Computed values

A F–Al defect pair (F_O–Al_Y) in bixbyite Y2O3 (C1-symmetric defect with net charge 0) was studied in HSE06 at r2SCAN's lattice, where its interatomic distance d_Al–O from the defect Al, averaged over 4 adjacent O atoms equals 1.853 Å and its interatomic distance d_F–Y from the defect F, averaged over 2 adjacent Y atoms equals 2.274 Å.
A Sn–Al defect pair (Sn_Zn–Al_Zn) in ZnO (Cs geometry, charge q = +1) was studied in HSE06 at r2SCAN's lattice (remark: the structure may be metastable in r2SCAN), where its interatomic distance d_Al–O from the defect Al, averaged over 4 adjacent O atoms equals 1.778 Å.